Calculated properties

Crystal, experimental value, Method, Remark, Result
MoSe₂(0001) grown on HfS₂(0001), -, r2SCAN+rVV10, -, work of separation 0.29 J/m^2; closest atomic contact across the interface 3.42 Å; interfacial dipole -0.08 eV
SrAgP(101̄0) grown on MnO₂(100), -, r2SCAN+rVV10, -, work of separation 0.83 J/m^2; closest atomic contact across the interface 2.09 Å; interfacial dipole -3.27 eV
Sr₂B₂O₅(001) grown on Sc₂Se₃(001), -, r2SCAN+rVV10, -, work of separation 1.18 J/m^2; closest atomic contact across the interface 2.00 Å; interfacial dipole -2.45 eV
CrCl₃(0001) grown on InGa₃N₄(010) [wurtzite (11-20)], -, r2SCAN+rVV10, -, work of separation 0.29 J/m^2; closest atomic contact across the interface 3.02 Å; interfacial dipole -0.19 eV
MoP₂(010) grown on NiSi(011), -, r2SCAN+rVV10, -, work of separation 2.75 J/m^2; closest atomic contact across the interface 2.20 Å; contact potential difference Φ(film) − Φ(substrate) 0.12 eV
BeS(100) grown on SnSe(010) [Cmcm], -, r2SCAN+rVV10, -, work of separation 0.55 J/m^2; closest atomic contact across the interface 2.30 Å; interfacial dipole 1.38 eV
P6422 TaSi2(0001) on P63/mmc Ta2AlC(0001), -, r2SCAN+rVV10, -, work of separation 5.25 J/m^2; closest atomic contact across the interface 2.53 Å; contact potential difference Φ(film) − Φ(substrate) -0.88 eV
I-42d CuAlS2(110) on P-4m2 InGaAs2(100) [zincblende (110)], -, r2SCAN+rVV10, -, work of separation 0.46 J/m^2; closest atomic contact across the interface 2.34 Å; interfacial dipole 0.39 eV
MnPt(001) grown on BaTe₃(001), -, r2SCAN+rVV10, this method failed a lab check: work of separation, work of separation 1.72 J/m^2
Pt(111) in contact with rutile-structured RuO₂(100), -, r2SCAN+rVV10, -, work of separation 1.89 J/m^2; work of adhesion (capped at twice the metal surface energy) 1.89 J/m^2; Young's contact angle 96 deg; metal–substrate distance 1.68 Å
TaO₂(100) grown on IrF₃(0001), -, r2SCAN+rVV10, this method failed a lab check: work of separation, work of separation 2.74 J/m^2
Cu(111) on SiO2(110) (rutile structure), "Cu on SiO2: work of adhesion 0.474 J/m² (1423 K, liquid metal, no Ti added, contact angle)", r2SCAN+rVV10, this method failed a lab check: a work of adhesion's change between two substrates, work of separation 0.74 J/m^2; work of adhesion (capped at twice the metal surface energy) 0.74 J/m^2; Young's contact angle 127 deg
Pnma TiSi(001) on P63/m Si3N4(0001), -, r2SCAN+rVV10, this method failed a lab check: work of separation, work of separation 2.90 J/m^2
Cu₂CdGeSe₄(001) grown on SnF₄(001), -, r2SCAN+rVV10, -, work of separation 0.39 J/m^2; closest atomic contact across the interface 2.39 Å; interfacial dipole -2.15 eV
Y(0001) in contact with anti-rutile-structured Ti₂N(110), -, r2SCAN+rVV10, -, work of separation 2.64 J/m^2; work of adhesion (capped at twice the metal surface energy) 2.42 J/m^2; Young's contact angle 0 deg; metal–substrate distance 1.99 Å
CrN(100) grown on CuInTe₂(103), -, r2SCAN+rVV10, -, work of separation 0.94 J/m^2; closest atomic contact across the interface 1.95 Å; interfacial dipole -0.87 eV